We ran DFT (PBE) on the (11-20) facet of Al<sub>2</sub>NP [R3m] (8.7 Å thin film) and found that its specific surface energy is 0.42 J m-2.